surface step NH₂* + O* → NH* + OH* on the (110) face of tungsten by rev-vdW-DF2 (remark: not checked against measurements) -> reaction energy (each species adsorbed separately) 0.31 eV
amorphous WO3 with 4.1 OH per nm² (a model of tungsten's native oxide), reaction O-H* + Hf(NMe2)4 → O-Hf(NMe2)3* + HNMe2 (Hf(NMe2)4 = tetrakis(dimethylamido)hafnium) at a full inhibitor layer of trimethoxy(propyl)silane (bound by Si(nPr)(OMe)3 + H* → SiC5H13O2* + CH4O; 2.0 per nm²), 1.46 nm² cell, gas at 10 Pa by transition-state theory on optB88-vdW//r²SCAN+rVV10 (remark: not checked against measurements; from a constrained structure, not a true saddle; one patch of a glass that a learned potential made; with estimated vibrations) -> log10 of the reaction probability per collision (250 °C) -13.4
amorphous Al2O3 with 7.2 OH per nm², bis(tert-butylimido)bis(dimethylamido)molybdenum adsorbed on a full inhibitor layer of ethanol (bound by EtOH + OH* → C2H5O* + H2O; 5.4 per nm²), 1.11 nm² cell, gas at 10 Pa by transition-state theory on HSE06-D3(BJ)//r²SCAN+rVV10 (remark: not checked against measurements; crowded by its periodic images; one patch of a glass that a learned potential made; the slab has a lower form; with estimated vibrations) -> log10 of the equilibrium fractional coverage by the intact molecule, ignoring reactions (250 °C) -8.2
aqueous-phase Zn–O bond scission by HF in the Zn(OH)(H₂O)₂–OGa(OH)₂(H₂O) cluster model of In-, Ga-, Zn- or Sn-based oxides (IGZO, ITO, etc.), 3 further explicit waters, etchant at 1 mol/L, a path on which the metal first binds the new group by ωB97M-V/SMD//B3LYP-D4 (remark: this method missed its lab check; includes the metal's uptake of water; the metal may hold too few waters; forms with a further bridge, which can be much lower, were left out) -> electronic energy of the reactant complex relative to the separated reactants -95.2 kJ/mol, electronic energy of the first transition state relative to the separated reactants (Zn-F forms) -85.2 kJ/mol, electronic energy of the intermediate relative to the separated reactants (with the bond whole and a new group other than water on the metal) -101.5 kJ/mol, electronic energy of the second transition state relative to the separated reactants (Zn-O breaks) -80.4 kJ/mol, electronic energy of the product complex relative to the separated reactants -96.2 kJ/mol
pristine Mo(110), F atom (bonded to 3 Mo of the surface; one of 2 alike) of reacted F2 (split into 2 × F (on Mo)), coverage 0.89 per nm² by r²SCAN on r²SCAN+rVV10 geometries (remark: other products may be lower) -> Bader charge of F (ground state) -0.74 e, Bader charge of F (with the core hole, counting its charge) -0.08 e, adsorbate's gain of Bader electrons with the core hole (which overstates the charge transfer) 0.36, range of the initial-state F 1s shifts over the like atoms (highest less lowest) 0.06 eV
vacancy-compensated Lu-doped Hf₀.₅Zr₀.₅O₂ (monoclinic, P21/c) with 6.25% Lu on cation sites and 1.56% vacancies on O sites, clamped to the polar phase's (001) plane at 0% biaxial strain, in its own lowest orientation, one quasi-random Hf15Zr15Lu2O63 cell by r²SCAN+rVV10 -> mean Bader charge of Lu 2.20 e, mean Bader charge of Hf 2.72 e, mean Bader charge of Zr 2.68 e, mean Bader charge of O -1.35 e
amorphous hydrogenated silicon carbide (a-SiC:H) containing 42 at.% hydrogen (Si₄₀C₄₄H₆₀ model), one Ar atom, at one cell's lowest site, centred 2.3 Å from the nearest atom of the undisturbed glass, closest contact Ar to H 2.39 Å by r²SCAN on r²SCAN+rVV10 geometries (remark: not checked against measurements; the glass is a bond-switching model) -> solution energy (from the free gas, negative if bound) 0.29 eV
Si dangling bond (backed by two Si and one O) with P in place of the Si near the interface of Al2O3 on Si(001), 0.6 Å into the Si from interface 1, the upper (001) face of Si against Al2O3 by HSE (remark: one site in one model) -> net spin moment (charge state +1) 1 μB, length of the P atom's shortest bond, to O (charge state +1) 1.592 Å, intrinsic atomic orbital (IAO) charge of the P atom (charge state +1) 0.64 e, largest Hirshfeld spin of one atom, on P (charge state +1) 0.48 μB